DFT results

crystal & case & method & remark & isotropic ¹³C hyperfine coupling a [MHz] & axial ¹³C hyperfine coupling b (A∥ = a + 2b) [MHz] & net spin on the atom (in its Voronoi cell) [electrons] \\
\hline
β-silicon carbide & B_C–B_Si pair, 3C polytype, charge +1, spin 1/2, about Cs symmetry, nucleus: C with 4 Si at 1.88 to 1.90 Å, 3.09 Å from the atom with the most spin, mean of 2 alike & DD-PBE0 on HSE06 geometries & probably depends on the cell's size & 7.60 & 7.67 & 0.069 \\
diamond (carbon) & Pt_C center, charge -1, spin 3/2, about Td symmetry, nucleus: C with 4 C at 1.54 to 1.56 Å, 2.96 Å from the atom with the most spin, mean of 12 alike & PBEsol on HSE06 geometries & - & 4.58 & -0.35 & 0.019 \\